Si dangling bond (backed by two Si and one O) with added F near the interface of HfO2/nitrided SiO2 on Si(001), in the silicon, 0.4 Å away from interface 1 with SiO2, top (001) face; HISS (remark: one site in one model; the site was built around H, so may be tight; a lower structure may be missing; not checked against measurements); passivation energy relative to F2 molecules (negative if exothermic) with the Fermi level at Si midgap: -5.59 eV; passivation energy with HF, releasing 1/2 H2 (negative if exothermic, Fermi level at Si midgap): -2.55 eV